Simulation summary

## monoclinic C18H18S4 (P2_1/c)
r²SCAN+rVV10 shifted to the HSE06 gap results
onset of direct absorption at 1 per μm: 2.96 eV
calculated onset above band gap: 0.04 eV
onset of direct absorption at 10 per μm: 3.59 eV
direct absorption at 589 nm: 0.00 per μm
efficiency of an ideal solar cell 0.5 μm thick by direct absorption: 4.9 %

## SrCoZn11 (C2/m)
r2SCAN meta-GGA results
magnetic moment: 0.0 μB/atom

## NaHfO(AsO4) (C2/c)
r2SCAN meta-GGA results
calculated band gap: 3.8 eV

## RbSrTaO4 (P21/m)
r2SCAN meta-GGA results
distance to the next valence band: 0.05 eV